Calculated properties

formula  symmetry  system  functional  remark  result
rhombohedral GaB₄N₃As₂  R3m  constrained to the GaB₄N₃P₂ lattice  DFT (PBEsol)  -  density of states within about 0.2 eV of the Fermi energy 0.068 states/eV per atom
tetragonal Sr₂TiTaO₆  P4/mmm  shear strain of +0.75% between the [110] and [001] directions  DFT (PBE)  -  mean NN distance 2.147 angstrom; shortest center-to-vertex distance in the Ta coordination polyhedron 2.002 angstrom; d_max from Ta to its first coordination shell 2.005 angstrom
hexagonal SrGa₂  P6/mmm  uniaxially strained by +1.6% along [11̄00]  DFT (PBEsol)  -  lowest Γ-point phonon frequency excluding acoustic modes (imaginary reported as negative) 70.70 cm-1
orthorhombic HfSi₂C₂Sn  Imm2  -  DFT (r2SCAN)  -  formation enthalpy -0.03 eV per atom
trigonal SnPt₂S₆  P3̄m1  -2% biaxial strain parallel to (0001)  GLLB-SC  -  calculated smallest valence-to-conduction band gap at the same k-point 1.509 eV
tetragonal Fe₂Ni  I4/mmm  -  DFT (r2SCAN)  doubtful: it includes the strain energy of another functional's geometry  formation enthalpy -0.03 eV per atom
ZrSnSe₄  -  nanosheet  DFT (r2SCAN)  -  work function φ 6.02 eV
ScTaO4  Cmc21  at 15 GPa  DFT (PBEsol)  -  a 3.690 angstrom; lattice parameter b 14.62 angstrom; lattice parameter c 4.998 angstrom; mass density 7.139 g/cm3; mean NN distance 1.921 angstrom; shortest center-to-vertex distance in the O coordination polyhedron 1.846 angstrom